r²SCAN predicts that F diffusion along the Σ3(112)[1-10] symmetric tilt GB in fcc Rh (remark: this method missed its lab check) has a segregation energy referenced to the solute's lowest-energy site in bulk Rh (negative values favor segregation) of -1.04 eV.